DFT results

CoSi [Pnma] by r2SCAN+rVV10 → average DOS within approximately ±0.2 eV of the Fermi level 0.249 states/eV per atom, electron spin polarization in an energy window around EF -0.11 %, largest local spin magnetic moment μ_spin 0.546 μB
Ta2WMoN4 [P2/m], neutral Ta vacancy (site 2 of 2), 32-atom cell, from the pure elements by BEEF-vdW (remark: doubtful: it includes the strain energy of another functional's geometry) → E_f 1.5 eV
Ni4MgAs2 (001) surface [P42/mnm, #136], 3.7-Å-thick slab by HSE06 → calculated band gap 0.0 eV
C-type Y2O3, substitutional Na on the Y site (site 1 of 2), sublattice concentration 1/16 by LDA → total magnetization of the cell 1.992 μB, largest local spin magnetic moment μ_spin 0.146 μB
Sr2MgGa3Al4 [C222], Ba substituting for Sr, 1 in 6 by PBEsol → ΔE_sub 0.0 eV
Al2GaIn7P6As4 [C2, #5] by SG4 → atomic volume 25 Å³ per atom
Nb4AsP3 [Pmm2], neutral As vacancy (site 1 of 2), 32-atom cell, from the pure elements by PBEsol (remark: doubtful) → E_f 3.8 eV
Ga2GeTe [I-42d] by HSE06 → orientationally averaged effective hole mass (harmonic average) 0.117 m₀
YAuAgAl [F-43m], (110) surface, 7.1 Å film by PBEsol → calculated band gap 0.0 eV
Mo3WS2Te6 [P3m1, #156], substitutional Sb on the Te site (site 5 of 6), sublattice concentration 1/18 by MS1 (remark: doubtful: it includes the strain energy of another functional's geometry) → ΔE_sub 0.9 eV
Mo3S2Se3Te [Cm, #8] by rVV10 (remark: without LO-TO splitting) → highest Γ-point phonon frequency 390 cm-1
CuIrBa [C2/m, #12] by r2SCAN+SOC → average DOS within approximately ±0.2 eV of the Fermi level 0.367 states/eV per atom
VBa2O4 (001) surface [I4/mmm, #139], 13.3-Å-thick slab by vdW-DF-cx → magnetic moment per atom 0.1 μB per atom
Al2AgTi (100) surface [I-4m2, #119], 9.7-Å-thick slab by PBEsol → surface energy per unit area 1.8 J/m^2
CuFe2Zr3, film, in (110) orientation,, ~9 Å thick, outermost Cu replaced by Zn by HSE06 → calculated band gap 0.0 eV
Cd4NaP3 (11-20) surface [R-3m, #166], 8.6-Å-thick slab by PBEsol → ionisation energy 4.6 eV
LaRhGa [P-62m], (10-10) surface, 18.4 Å film by PET-MAD-S 1.6 (machine-learned potential) → surface energy per unit area 1.1 J/m^2
PbLu2Cl2 [R-3m, #166], nanosheet, 3 ML by r2SCAN+rVV10 → cleaving energy 0.2 J/m^2
Ge8SSe6Te [P1, #1], neutral Ge vacancy defect (site 4 of 8), 32-atom cell, chemical potentials of the pure elements by HSE06 (remark: doubtful: it includes the strain energy of another functional's geometry) → E_f 0.1 eV
chalcopyrite AlAgTe2, substitutional Re on the Ag site, sublattice concentration 1/8 by HSE06 → ΔE_sub 4.6 eV
Zn2CaSrO4 [Pmn21, #31] by MACE-MPA-0 (machine-learned potential) → atomic volume 13 Å³ per atom
Al6Cu2Ni3Co [Amm2, #38], substitutional Si on the Al site (next to 6 Al, 2 Cu and 6 Ni), sublattice concentration 1/12 by r²SCAN → average DOS within approximately ±0.4 eV of the Fermi level 0.358 states/eV per atom
Cu2Rh3CoMo2 [C222, #21] by PBEsol (remark: doubtful: it relaxed to a cell whose proportions differ from the given one's by over 8%) → K0 268 GPa
TiMo5Al2 [P-4m2], Cd substituting for Al, 1 in 8 by r²SCAN → ΔE_sub 2.4 eV
Tl2CO3 (001) surface [C2/m, #12], 6.4-Å-thick slab by HSE06 → calculated direct band gap 4.423 eV
Ni3Co4 (100) surface [Immm, #71], 6.1-Å-thick slab by vdW-DF2 → average DOS within approximately ±0.2 eV of the Fermi level 1.164 states/eV per atom, electron spin polarization in an energy window around EF -69.95 %, largest local spin magnetic moment μ_spin 1.809 μB
HfTiSSe3 [Pm], sheet, 1 layer by LDA → average DOS within approximately ±0.2 eV of the Fermi level 0.178 states/eV per atom
Sn2FeZr3Hf3 [P-62m, #189] by LDA (remark: doubtful: it includes the strain energy of another functional's geometry) → E_mix (ref. Zr6FeSn2 and Hf6FeSn2, both P-62m) 31.05 meV/atom
ZrTe [P-6m2, #187], substitutional Se on the Te site, sublattice concentration 1/18 by r2SCAN+D3(BJ)-ATM+SOC → average DOS within approximately ±0.4 eV of the Fermi level 0.223 states/eV per atom
Al4Mg8Ca [C2/m, #12] by LDA → average DOS within approximately ±0.4 eV of the Fermi level 0.379 states/eV per atom
InSc2Lu2N5 [C2, #5] by MACE-MPA-0 (machine-learned potential) → Debye temperature from elastic constants 581.0 K
wolframite WNiO4, substitutional Pb on the Ni site, sublattice concentration 1/4 by r²SCAN (remark: not the ground state) → calculated max. energy gap near EF 1.467 eV, calculated energy gap between occupied and unoccupied states 1.467 eV; vs measured: undoped WNiO4 (wolframite, P2/c): band gap 2.97 eV